First-principles data

Crystal, Symmetry, Theory, Result, measured
orthorhombic Cs2AgF4, "Cmce, No. 64", DFT (r2SCAN), ΔE for F2 release 4.75 eV per molecule; mass loss as F2 in the first decomposition step 6.3 %, -
CsIrSe2, R3m, DFT (PBE), magnetic moment per atom 0.00 μB per atom, -
hexagonal Ca2MgCu3, "P63/mmc, No. 194", DFT (PBEsol), magnetic moment per atom 0.00 μB per atom, -
hexagonal Ta2Fe3Co, "P63/mmc, No. 194", DFT (PBE), magnetic moment per atom 0.00 μB per atom, -
Cs3Cu3Sb2, R-3m, hybrid DFT (HSE06), formation energy per atom -0.32 eV atom⁻¹, -
tetragonal strontium iron molybdenum oxide (Sr2FeMoO6), "I4/m, No. 87", r²SCAN+U, maximum atomic magnetic moment μ_max 3.95 μ_B; saturation magnetisation μ_0M_s 0.38 T; magnitude of the spin polarisation P at the Fermi energy 100 %, saturation magnetisation 0.25 T (298 K)
monoclinic CsAlS2, "C2/c, No. 15", DFT (PBE), formation energy per atom -1.35 eV atom⁻¹, -
tetragonal sodium tetrafluoroaurate(III) (NaAuF4), "P4/mcc, No. 124", DFT (r2SCAN), high-frequency dielectric constant ε∞ (r2SCAN) 2.54, -
tetragonal K2LiCrF6, "P4/mmm, No. 123", hybrid DFT (HSE06), average volume per atom 13.3 A^3/atom, -
tetragonal CaCuO2Br, "I4mm, No. 107", r²SCANh, formation energy per atom -1.50 eV atom⁻¹, -
orthorhombic MnAlF5, "Cmcm, No. 63", r²SCAN+rVV10, calculated energy band gap 3.88 eV, -
orthorhombic K3CrCl5, "Cmcm, No. 63", r²SCAN+U+rVV10, theoretical density 2.53 g cm⁻³, -
monoclinic Na2HfSe3, "C2/m, No. 12", HSE06+D3, calculated energy band gap 2.26 eV, -
trigonal Ba2SrI6, "P-3, No. 147", vdW-DF-cx, theoretical density 5.14 g cm⁻³; energy relative to the most stable decomposition products 10 meV atom⁻¹, -
TaNiAl, F-43m, DFT (r2SCAN), magnetic moment per atom 0.00 μB per atom, -
NaGaCl4, P212121, r²SCAN+rVV10, magnetic moment per atom 0.00 μB per atom, -